First-principles data

crystal	case	functional	remark	Al 2p3/2 XPS peak position on a binding-energy scale zeroed at the adsorbate-free surface's vacuum level and calibrated with one measured line [eV]
F/a-Al$_{2}$O$_{3}$ at 7.2 F atoms nm⁻²	surface Al atom (bonded to F and 4 O, and to O of the adsorbate; 1.7 Å below the adsorbate-free surface's top heavy atom) beside intact adsorbed H2O, areal coverage of 0.90 per square nanometer	PBEsol ΔSCF on r2SCAN+rVV10 geometries	its lab check passed, but had no case like this; one small patch, and a learned potential made the glass; the surface is metastable, as it has a lower form; its calibration, in a metal, may not carry over; a bond of the surface opens	81.61